Calculated properties

Formula & Symmetry & System & Theory & MLIP-BTE ⟨κ_lat⟩ at room temperature [W/(m·K)] & Highest principal lattice thermal conductivity at room temperature from the Peierls–Boltzmann equation with a machine-learned force field [W/(m·K)] & κL along the lowest-κ direction at room temperature (MLIP, BTE) [W/(m·K)] & Lattice thermal conductivity anisotropy ratio κ_max/κ_min at room temperature (BTE, machine-learned potential) & Tr(κL)/3 of the isotope-pure crystal at room temperature from the phonon Boltzmann equation with an ML interatomic potential [W/(m·K)] & Mean relative phonon linewidth at room temperature (BTE, machine-learning potential) [%] \\
\hline
ThCu2P2 & P-3m1 & temperature: 300 & Boltzmann equation in PET-MAD, on a structure that the potential relaxed and DFT didn't & 4.65 & 6.28 & 1.40 & 4.49 & 4.68 & 2.1 \\
sodium silver fluoride NaAgF4 & I4/mcm & temperature: 300 & Boltzmann equation in PET-MAD, on a structure that the potential relaxed and DFT didn't & 1.81 & 1.84 & 1.75 & 1.05 & 1.81 & 4.6 \\
V-Pt-Al compound VPtAl & F-43m & temperature: 300 & Boltzmann equation in PET-OMat, on a structure that the potential relaxed and DFT didn't & 29.66 & 29.66 & 29.66 & 1.00 & 29.82 & 0.6 \\
HfPt2Se4S2 & P-3m1 & temperature: 300 & Boltzmann equation in PET-MAD, on a structure that the potential relaxed and DFT didn't & 23.01 & 34.32 & 0.41 & 83.95 & 23.98 & 0.9 \\